SC16 gallium arsenide, (001) in-plane biaxial strain of +0.8% by r2SCAN+D3(BJ)-ATM -> total energy per atom referenced to zero strain 1.218 meV atom⁻¹, mean in-plane stress σ_∥ (positive = tensile) 1.190 GPa